stibnite Sb2S3 (#62), Al_Sb, on the 4c site with 5 S neighbours at a mean 2.70 Å; DD-RSH-CAM (remark: a charge may not be stable; a lower state may be missing); (0/−2) thermodynamic transition level above the valence band edge: 1.55 eV; (0/−2) thermodynamic transition level below the conduction band edge: 0.26 eV
wurtzite AlN (#186), C_N-Vac_Al pair, net spin 0 μB at charge -2 and 1 μB at charge -3, in a metastable form at charge -2; DD-r²SCAN (remark: a lower electronic state was found; the pair isn't bound at some charges); (−2/−3) thermodynamic transition level above the valence band edge: 3.46 eV; (−2/−3) thermodynamic transition level below the conduction band edge: 3.18 eV